First-principles data

| Compound | Symmetry | Functional | Theoretical electronic band gap [eV] |
|---|---|---|---|
| HgGaSeBr | P3m1 | hybrid DFT (HSE06) | 1.55 |
| Bi5MnFe4O15 | P1 | hybrid DFT (HSE06) | 2.69 |
| MnFe(PO4)2 | Pmc21 | hybrid DFT (HSE06) | 2.88 |
| Ra3PuSe7 | Imm2 | r2SCAN+rVV10 | 0.70 |